We ran HSE06 on the Ca3Ni2Ga4 (010) surface (C2/m) (4.3 Å film) and found that its theoretical energy band gap is 0.00 eV. We ran MS1 on a free-standing 2D crystal of InSnCrF6 (P3) (2 layers) and found that its theoretical energy band gap is 1.15 eV. We ran r²SCAN+rVV10 on Rb2MgHF3 (Immm) and found that its theoretical energy band gap is 5.24 eV. When CePt4In (F-43m) is measured, the band gap is 0 eV (cubic, a metal, no gap). When CePt4In (F-43m) is calculated with PBEsol, the theoretical energy band gap is 0.00 eV. We ran HSE06 on Ti2Pt3Cu3 (R32) and found that its theoretical energy band gap is 0.00 eV. When Pd2AgCu3 (P4/mmm) is calculated with HSE06, the theoretical energy band gap is 0.00 eV. When Y3ScAl4O12 (Pm) is calculated with HSE06, the theoretical energy band gap is 6.60 eV. We ran HSE06+D3(BJ) on TaSn3SSe7 (Pm) and found that its theoretical energy band gap is 0.00 eV. When the ZrTiPdIn (110) surface (P4mm) (10.6 Å film) is calculated with HSEsol, the theoretical energy band gap is 0.00 eV. When Hg3Te2Se (Pm) is calculated with HSE06, the theoretical energy band gap is 0.00 eV. We ran r²SCAN+SOC on the ScW (001) surface (P4/nmm) (7.5 Å film) and found that its theoretical energy band gap is 0.00 eV. We ran HSE06 on FeBiSbF8 (Cm) and found that its theoretical energy band gap is 3.48 eV. We ran HSE06 on the (10-10) surface of BaNi3 (P63/mmc) (10.6 Å film) and found that its theoretical energy band gap is 0.00 eV. When the HfPtNiIn (110) surface (F-43m) (4.5 Å film) is calculated with HISS+SOC, the theoretical energy band gap is 0.00 eV. We ran HISS on the (110) surface of In3NP2 (Cmc21) (3.8 Å film) and found that its theoretical energy band gap is 3.21 eV. We ran r2SCAN on the Ag2SnSSe2 (010) surface (Cmc2_1) (3.6 Å film) and found that its theoretical energy band gap is 1.22 eV. We ran HSE06 on the InAl8 (100) surface (I4/mmm) (4.4 Å film) and found that its theoretical energy band gap is 0.00 eV. We ran HSE06 on the Mg2ZnSi (010) surface (Amm2) (5.8 Å film) and found that its theoretical energy band gap is 0.00 eV. We ran HISS on PdPt3Ge2 (Pmc2_1) and found that its theoretical energy band gap is 0.00 eV. When Mg6Pd2Zn (P-3m1) is calculated with HSE06, the theoretical energy band gap is 0.00 eV. When the Pt3Au2 (10-11) surface (R-3m) (9.7 Å film) is calculated with PBEsol, the theoretical energy band gap is 0.00 eV. We ran HSE06 on the MgGa2Te4 (101) surface (I-42m) (16.1 Å film) and found that its theoretical energy band gap is 1.74 eV. When the Cd2HgTe3 (010) surface (Cc) (6.9 Å film) is calculated with HISS, the theoretical energy band gap is 2.23 eV. When Hf2PtSe4TeS (Cm) is calculated with B3LYP, the theoretical energy band gap is 1.28 eV. When the Li2YO6I (11-20) surface (R-3) (7.7 Å film) is calculated with HISS, the theoretical energy band gap is 3.37 eV. When the InAl3P2Sb2 (11-20) surface (P3m1) (6.3 Å film) is calculated with LDA, the theoretical energy band gap is 0.67 eV. We ran HSE03 on WCoPt2 (I4/mmm) and found that its theoretical energy band gap is 0.00 eV. When the (10-10) surface of TiNi3Zn2 (P-3m1) (10.6 Å film) is calculated with HISS, the theoretical energy band gap is 0.00 eV. When CdZn4S3Te2 (Imm2) is calculated with r2SCAN, the theoretical energy band gap is 1.13 eV. When the ZrAuGa (11-20) surface (P6_3mc) (6.5 Å film) is calculated with HSE03, the theoretical energy band gap is 0.00 eV. We ran r2SCAN on the Zr5NbC6 (010) surface (C2/m) (9.8 Å film) and found that its theoretical energy band gap is 0.00 eV. We ran r²SCAN+D3(BJ) on ordered Sb2S1.5Te1.5 (Cm) and found that its theoretical energy band gap is 0.38 eV.